We ran r2SCAN on Y₂PtSi₃ (space group P6/mmm, hexagonal) and found that its unscreened Drude plasma frequency ħω_p is 3.37 eV, its lowest bare plasma energy over all polarisations is 3.24 eV, its position of the lowest plasmon resonance is 15.58 eV, its solar absorptivity of the opaque material is 51 %, its luminous transmittance T_lum for a 10 nm thin film is 22 % and its spectral width of the hyperbolic regime is 0.00 eV. When CaMg₃Zn₈ (space group R3m, rhombohedral) is calculated with r2SCAN, the average net Bader charge per Ca atom is 1.28 e, the average net Bader charge per Mg atom is 1.52 e and the average net Bader charge per Zn atom is -0.73 e. We ran r2SCAN on ZnRuSbO₆ (space group P4₂nm, tetragonal) and found that its density-of-states mass of conduction electrons is 2.8 mₑ, its effective density of states at the conduction band edge at 300 K is 1.2e+20 per cm³, its energy offset of the next same-spin conduction band is 0.08 eV, its hole eff. mass is 6.9 mₑ, its hole density-of-states effective mass is 11 mₑ and its effective DOS Nv (T = 300 K) is 8.6e+20 per cm³. We ran r2SCAN+U on TiNbO4 (space group P-1) and found that its average Bader volume of Ti is 8.2 Å3, its average Bader volume of Nb is 9.1 Å3 and its average Bader volume of O is 12.6 Å3.